Within r2SCAN on HSE06 geometries, Mn on Ga's site next to interstitial N in wurtzite GaN (space group P63mc) (charge 0, spin 5/2, about C1 symmetry, nucleus: Ga with 4 N at 1.91 to 1.98 Å, 3.36 Å from the atom with the most spin) (remark: a state with opposed spins is lower; not HSE06's ground state; the isotropic part lacks core polarization; in a test radical the isotropic part was over 25% off the all-electron value) is found to have an isotropic hyperfine parameter a(⁶⁹Ga) of 34.9 MHz and a ⁶⁹Ga anisotropic hyperfine parameter b (A∥ = a + 2b) of 4.22 MHz.